First-principles data

We ran r2SCAN meta-GGA on Cr$_3$WHf$_2$ (R$\bar{3}$m) and found that its saturation magnetisation μ_0M_s is 0.003 T and its spin polarisation P(E$_F$) is 0.0 %.